When an ordered monolayer of the phosphonic acid C6H7O3P (R-PO(OH)2 → RPO3H* + ½ H2, R = phenyl) on bare Cu(111) (3.64 molecules per nm², 1 per cell) is calculated with BEEF-vdW on rev-vdW-DF2 geometries (remark: this kind of calculation missed its lab check; such changes were mostly too negative), the change in work function on coating is -1.16 eV.